| Crystal | Symmetry | System | Method | Result |
|---|---|---|---|---|
| (010) Rb2Se5 surface | C2/m | 21.2 Å slab | HSE06 hybrid DFT | average nearest-neighbor distance 2.690 angstrom; geometric slab thickness excluding atomic radii 20.98 angstrom; shortest interatomic distance 2.327 angstrom |
| WMoCa2O8 | P2/c | - | HSE12s | calculated band gap 5.15 eV |
| ZrPtZn | P-62m | - | r²SCAN+D3(BJ)-ATM | ΔHf -0.90 eV per atom |
| Ga4Al2P5As | P1 | - | HSE06 hybrid DFT | ΔHf -0.57 eV per atom |